First-principles data

crystal	space group	system	method	remark	result
ScCuIn (11-20)	P6<sub>3</sub>/mmc, no. 194	slab thickness = 6.7 Å	DFT-HSE06	doubtful	density of electronic states g(E) within roughly 0.2 eV on either side of the Fermi level 0.604 states/eV per atom
Ru2CoCu2Al5	P4mm	neutral Al-on-Ru antisite (next to 8 Al, 1 Co and 5 Ru), 40-atom cell	mBEEF	-	density of electronic states g(E) within roughly 0.4 eV on either side of the Fermi level 0.234 states/eV per atom; spin polarization near the Fermi level 9.30 %; total spin moment per cell 1.999 μB; maximum local spin moment 0.848 μB
MgPtCuIn (110)	F-43m, no. 216	slab thickness = 6.7 Å	DFT-HSE06	-	work function φ 4.29 eV
FePt<sub>3</sub>	P4/mmm, no. 123	Mn<sub>Fe</sub> center, 1/8 substitution	DFT-PBEsol	-	density of electronic states g(E) within roughly 0.4 eV on either side of the Fermi level 0.914 states/eV per atom; spin polarization near the Fermi level -6.79 %; total spin moment per cell 0.127 μB; maximum local spin moment 3.799 μB
HfZrPtS<sub>6</sub>	P3m1, no. 156	As<sub>S</sub> center (site 5 of 6), 1/24 substitution	DFT-PBEsol	-	total spin moment per cell 0.924 μB; maximum local spin moment 0.275 μB
KLiCrO<sub>4</sub> (100)	I-4, no. 82	slab thickness = 13.8 Å	r²SCAN+rVV10	-	CBM depth below vacuum 3.63 eV
LaCoZn (10-10)	P-62m, no. 189	slab thickness = 12.1 Å	r²SCAN+rVV10	-	density of electronic states g(E) within roughly 0.2 eV on either side of the Fermi level 0.575 states/eV per atom
CoPtNiAl	R3m, no. 160	-	DFT (LDA)	doubtful: it includes the strain energy of another functional's geometry	formation energy from the elements -0.18 eV/atom
Hf<sub>3</sub>TiNb<sub>2</sub>CoSb<sub>2</sub>	Amm2, no. 38	-	DFT-PBEsol	-	speed of sound (longitudinal, polycrystalline) 4.838 km s⁻¹; S-wave velocity of the polycrystalline material 2.631 km s⁻¹; Debye temperature derived from elastic moduli 329.4 K
La<sub>3</sub>CSb	P6<sub>3</sub>/mmc, no. 194	-	DFT-r2SCAN	-	density of electronic states g(E) within roughly 0.2 eV on either side of the Fermi level 0.961 states/eV per atom
YGaAl<sub>2</sub>N<sub>4</sub>	Pm, no. 6	Ge<sub>Ga</sub> center, 1/4 substitution	DFT-PBEsol	-	ΔE<sub>sub</sub> 1.78 eV
BaAgF<sub>6</sub>	R-3m, no. 166	-	BLYP	-	single-crystal elastic constant C33 112.6 GPa; single-crystal elastic constant C44 10.82 GPa; isotropic Poisson ratio (VRH) 0.378; speed of sound (longitudinal, polycrystalline) 3.726 km s⁻¹; S-wave velocity of the polycrystalline material 1.651 km s⁻¹; Debye temperature derived from elastic moduli 219.7 K